Simulation summary

With r2SCAN+SOC, we obtain for an AlPt$_{5}$(100) slab (C2/m) (thickness t = 5.7 Å) a density of states within about 0.2 eV of the Fermi level of 0.733 states/eV per atom. With r²SCAN, we obtain for the (10-10) surface of ScTiNi (P-62m) (14.5 Å film) a density of states within about 0.2 eV of the Fermi level of 0.877 states/eV per atom. With vdW-DF-cx, we obtain for a NiRu$_{2}$Sc$_{3}$(110) slab (P4/mmm) (thickness t = 4.5 Å) a density of states within about 0.2 eV of the Fermi level of 0.791 states/eV per atom. Calculations on a CuSrO$_{2}$(100) slab (Cmcm) (thickness t = 3.6 Å) with r²SCAN yield a density of states within about 0.2 eV of the Fermi level of 0.267 states/eV per atom. With LDA, we obtain for the (110) surface of Ru2AlSi (P4/mmm) (8.3 Å film) (remark: doubtful) a density of states within about 0.2 eV of the Fermi level of 0.639 states/eV per atom. With LDA, we obtain for an InCu$_{2}$Sc$_{2}$(100) slab (P4/mbm) (thickness t = 10.7 Å) a density of states within about 0.2 eV of the Fermi level of 0.959 states/eV per atom. Calculations on a La$_{2}$AsSe(110) slab (P4/mmm) (thickness t = 6.1 Å) with r2SCAN+SOC yield a density of states within about 0.2 eV of the Fermi level of 0.492 states/eV per atom. Calculations on an Y$_{2}$SbTe(11$\bar{2}$0) slab (R$\bar{3}$m) (thickness t = 4.3 Å) with PBEsol yield a density of states within about 0.2 eV of the Fermi level of 0.704 states/eV per atom. With PBEsol, we obtain for BiSrAs (Cmcm) (remark: doubtful) a density of states within about 0.2 eV of the Fermi level of 0.372 states/eV per atom. Calculations on Sn$_{2}$Pd$_{2}$Y (P4/nmm) with r2SCAN+SOC yield a density of states within about 0.2 eV of the Fermi level of 0.492 states/eV per atom. Calculations on a (101) film of Ag$_{4}$RuY$_{5}$ (roughly 10 angstroms thick, using the ordered phase's crystallographic axes) with rev-vdW-DF2 yield a density of states within about 0.2 eV of the Fermi level of 0.886 states/eV per atom. Calculations on FePrSi (P4/nmm) with r²SCAN (remark: doubtful: the cell isn't fully relaxed) yield a density of states within about 0.2 eV of the Fermi level of 3.830 states/eV per atom, a spin polarisation near the Fermi level of 88.59 % and a largest spin moment on one atom of 2.670 μB. Calculations on a SrSb$_{2}$(010) slab (P2$_{1}$/m) (thickness t = 13.0 Å) with r²SCAN yield a density of states within about 0.2 eV of the Fermi level of 0.387 states/eV per atom. With PBEsol, we obtain for a ZnNi$_{4}$O$_{5}$(100) slab (C2/m) (thickness t = 8.5 Å) (remark: not the ground state; doubtful: the cells may be in different spin or electronic states, so their differences needn't come from the stated change) a density of states within about 0.2 eV of the Fermi level of 0.650 states/eV per atom. With r²SCAN, we obtain for a (11-20) film of ScInAl (about 14 Å thick, with Cd for the outermost Al) a density of states within about 0.2 eV of the Fermi level of 0.533 states/eV per atom. Calculations on a SnZn$_{2}$Mg$_{3}$(110) slab (P4/mmm) (thickness t = 7.0 Å) with PBEsol yield a density of states within about 0.2 eV of the Fermi level of 0.380 states/eV per atom. With r²SCAN, we obtain for RbO$_{2}$F$_{2}$ (C2/m) a density of states within about 0.2 eV of the Fermi level of 0.860 states/eV per atom. Calculations on Al$_{8}$Si (I4/mmm) with r2SCAN-L (remark: doubtful) yield a density of states within about 0.2 eV of the Fermi level of 0.418 states/eV per atom. With PBEsol, we obtain for the (110) surface of Ti3MoRh2 (P4/mmm) (8.8 Å film) a density of states within about 0.2 eV of the Fermi level of 0.928 states/eV per atom. With PBEsol, we obtain for Al$_{3}$Ag$_{7}$ (Pmm2) (remark: doubtful) a density of states within about 0.2 eV of the Fermi level of 0.278 states/eV per atom. Calculations on CrWO$_{4}$ (Cmmm) with r²SCAN (remark: not the ground state) yield a density of states within about 0.2 eV of the Fermi level of 0.159 states/eV per atom, a spin polarisation near the Fermi level of 43.25 % and a largest spin moment on one atom of 2.583 μB. With SCAN+rVV10, we obtain for a PtYbGe(010) slab (Pnma) (thickness t = 4.4 Å) a density of states within about 0.2 eV of the Fermi level of 0.544 states/eV per atom. Calculations on Ni$_{2}$PtCo$_{2}$ (I4/mmm) with HSE06 (remark: doubtful: the run may have ended in a false, metastable or unconverged electronic or spin state) yield a density of states within about 0.2 eV of the Fermi level of 0.522 states/eV per atom, a spin polarisation near the Fermi level of -56.06 % and a largest spin moment on one atom of 2.085 μB. With PBEsol, we obtain for an In$_{2}$Au$_{4}$Sb(10$\bar{1}$1) slab (R$\bar{3}$m) (thickness t = 12.5 Å) a density of states within about 0.2 eV of the Fermi level of 0.378 states/eV per atom.